Calculated properties

formula & case & functional & remark & net Pt growth per cycle (300 °C) [atoms/nm²] \\
\hline
thermal ALD of Pt on Pt(111) from Pt(CH3)2(cod), then N2O & doses: 10 Pa for 2 s then 100 Pa for 10 s, with 5 s purges, cod: 1,5-cyclooctadiene & a mean-field microkinetic model on optB88-vdW//rev-vdW-DF2 (worse than guessing on published processes) & this model missed its lab check; the precursor already loosens a ligand as it lands; the model has no sink for the precursor's carbon, so any that stays limits growth; self-limited growth, with solid C favoured & 1.7 \\